Calculated properties

r2SCAN-D4//ωB97X-D3(BJ) gives Al(C2H5)2F + HF → Al(C2H5)F2 + C2H6 (gas-phase protonolysis) a H(products) − H(reactants) at 298 K of -200.3 kJ mol⁻¹.